DFT results

compound  system  method  remark  result
reaction RhO(EtCp)* → RhO* + (EtCp)* on Rh(100)  -  harmonic transition-state theory on r2SCAN+rVV10//rev-vdW-DF2  the same calculation in rev-vdW-DF2 missed its lab check on barriers; a bond is so stretched that an adsorbate may be little more than its pieces; further bonds break past the saddle  log10(kf/s⁻¹) at 200 °C 6.6; log10(kf/s⁻¹) at 300 °C 7.6; log10(kf/s⁻¹) at 400 °C 8.3
reaction Ir(hfac)(CO)2* → Ir(CO)2* + hfac* on Ir(211) precovered with 2.2 B per nm²  1.82 nm² cell, hfac: hexafluoroacetylacetonate  harmonic transition-state theory on RPBE//rev-vdW-DF2  DFT didn't follow the whole path; may be too fast, as any rise to the separated fragments isn't counted  log10(kf/s⁻¹) at 200 °C 0.1; log10(kf/s⁻¹) at 300 °C 2.4; log10(kf/s⁻¹) at 400 °C 4.0; log10 of the reactive sticking coefficient at 300 °C -2.5
dissociation of adsorbed MoOF₄ into adsorbed MoF₄ and O on H-precovered Mo(110) (10.7 H atoms per nm²)  supercell area of 1.12 nm²  harmonic transition-state theory on RPBE//rev-vdW-DF2  may be too fast, as any rise to the separated fragments isn't counted  log10(kf/s⁻¹) at 200 °C 9.8; log10(kf/s⁻¹) at 300 °C 10.4; log10(kf/s⁻¹) at 400 °C 10.8; log10(reaction probability per collision from the gas) at 300 °C, site blocking by the layer ignored 0.0
reaction Zr(MeCp)* → Zr(cyclo[C(CH2)CHCHCHCH])* + H* on Al-terminated D023-ZrAl3(110)  -  harmonic transition-state theory on RPBE//rev-vdW-DF2  the barrier may be too low, as DFT didn't follow the whole path  log10(kf/s⁻¹) at 200 °C 1.8; log10(kf/s⁻¹) at 300 °C 3.7; log10(kf/s⁻¹) at 400 °C 4.9; log10 of the reverse rate constant in s⁻¹ at 300 °C, per site at unit coverages 7.2
SiH₃N(CH₃)₂* → SiH₂N(CH₃)₂* + H* elementary reaction on Si-terminated CoSi₂ ((111) facet) with 3.4 ethylcyclopentadienyl groups per nm² preadsorbed  supercell area of 1.49 nm²  harmonic transition-state theory on r2SCAN+rVV10//rev-vdW-DF2  the same calculation in rev-vdW-DF2 missed its lab check on clean surfaces' barriers; the layer has a lower arrangement that the search missed; the barrier may be too high, as the path starts above the reactants' lowest state; may be too fast, as any rise to the separated fragments isn't counted  log10(kf/s⁻¹) at 200 °C -7.5; log10(kf/s⁻¹) at 300 °C -4.4; log10(kf/s⁻¹) at 400 °C -2.3; log10(reaction probability per collision from the gas) at 300 °C, site blocking by the layer ignored -17.3
dissociation of adsorbed ZrI into adsorbed Zr and I on Si-terminated ZrSi₂(021), lattice axes ordered c < a < b  -  harmonic transition-state theory on RPBE//rev-vdW-DF2  -  log10(kf/s⁻¹) at 200 °C -2.1; log10(kf/s⁻¹) at 300 °C 0.5; log10(kf/s⁻¹) at 400 °C 2.2; log10 of the reverse rate constant in s⁻¹ at 300 °C, per site at unit coverages 6.5
dissociation of adsorbed CH₃OH into adsorbed CH₃O and H on O-precovered Ru(0001) (5.9 O atoms per nm²)  supercell area of 1.02 nm²  harmonic transition-state theory on rev-vdW-DF2  this method missed its lab check on clean surfaces' barriers  log10(kf/s⁻¹) at 200 °C 4.3; log10(kf/s⁻¹) at 300 °C 5.8; log10(kf/s⁻¹) at 400 °C 6.9; log10 of the reverse rate constant in s⁻¹ at 300 °C, per site at unit coverages 6.3
the reaction HCO* → CH* + O* on Hf/N-terminated HfN(100)  -  harmonic transition-state theory on rev-vdW-DF2  this method missed its lab check on barriers  log10(kf/s⁻¹) at 200 °C -1.1; log10(kf/s⁻¹) at 300 °C 1.3; log10(kf/s⁻¹) at 400 °C 3.0; log10 of the reverse rate constant in s⁻¹ at 300 °C, per site at unit coverages 1.1
the reaction COOH* → CO2* + H* on Al/Cu-terminated η2-CuAl(001) (axes b < c < a)  -  harmonic transition-state theory on optB88-vdW//rev-vdW-DF2  the same calculation in rev-vdW-DF2 missed its lab check on barriers  log10(kf/s⁻¹) at 200 °C 3.8; log10(kf/s⁻¹) at 300 °C 5.4; log10(kf/s⁻¹) at 400 °C 6.4; log10 of the reverse rate constant in s⁻¹ at 300 °C, per site at unit coverages -1.2
reaction Cu(hfac)(cod)* → Cu(hfac)* + cod* on Al-terminated θ-CuAl2(001) precovered with 3.8 CH3 per nm²  1.83 nm² cell, cod: 1,5-cyclooctadiene, hfac: hexafluoroacetylacetonate  harmonic transition-state theory on optB88-vdW//rev-vdW-DF2  the same calculation in rev-vdW-DF2 missed its lab check on clean surfaces' barriers; the surface itself rearranges; a bond is so stretched that an adsorbate may be little more than its pieces; an adsorbed state may be short-lived; it may split as it lands; the saddle has no imaginary mode on a rigid slab; the search may have missed a lower arrangement of the layer; may be too fast, as any rise to the separated fragments isn't counted; further bonds break past the saddle  log10(kf/s⁻¹) at 200 °C 3.9; log10(kf/s⁻¹) at 300 °C 5.5; log10(kf/s⁻¹) at 400 °C 6.6
reaction Ni(CH2CHCH2)(Cp)* → Ni(CH2CHCH2)* + (Cp)* on Al/Ni-terminated NiAl(110) precovered with 3.0 (Cp) per nm²  supercell area of 1.64 nm²  harmonic transition-state theory on RPBE//rev-vdW-DF2  the barrier may be too high, as the path starts above the reactants' lowest state; DFT didn't follow the whole path; may be too fast, as any rise to the separated fragments isn't counted; the reactant is unbound in this method, so this means little  log10(kf/s⁻¹) at 200 °C -21.0; log10(kf/s⁻¹) at 300 °C -15.2; log10(kf/s⁻¹) at 400 °C -11.1
Si₃H₈* → SiH₃SiH₂SiH₂* + H* step on a CoSi(100) slab with Co/Si termination and 3.2 Me-amd per nm² already adsorbed  1.56 nm² cell, Me-amd: N,N'-dimethylacetamidinate  harmonic transition-state theory on optB88-vdW//rev-vdW-DF2  the same calculation in rev-vdW-DF2 missed its lab check on clean surfaces' barriers; it may split as it lands; the layer has a lower arrangement that the search missed  log10(kf/s⁻¹) at 200 °C 7.5; log10(kf/s⁻¹) at 300 °C 8.4; log10(kf/s⁻¹) at 400 °C 9.1
MoF₅* → MoF₄* + F* on H-precovered, Si-terminated Mo₃Si(110) (14.8 H/nm²)  supercell area of 1.35 nm²  harmonic transition-state theory on optB88-vdW//rev-vdW-DF2  the same calculation in rev-vdW-DF2 missed its lab check on clean surfaces' barriers; the layer rearranges into a higher form than its reference, and a lower one may exist; it may split as it lands; may be too fast, as any rise to the separated fragments isn't counted; further bonds break past the saddle  log10(kf/s⁻¹) at 200 °C 8.3; log10(kf/s⁻¹) at 300 °C 9.2; log10(kf/s⁻¹) at 400 °C 9.8
reaction Pt(CH3)3(Cp)* → Pt(CH3)2(Cp)* + CH3* on Pt(111)  -  harmonic transition-state theory on optB88-vdW//rev-vdW-DF2  the same calculation in rev-vdW-DF2 missed its lab check on barriers  log10(kf/s⁻¹) at 200 °C 0.2; log10(kf/s⁻¹) at 300 °C 2.8; log10(kf/s⁻¹) at 400 °C 4.6; log10 of the reactive sticking coefficient at 300 °C -4.3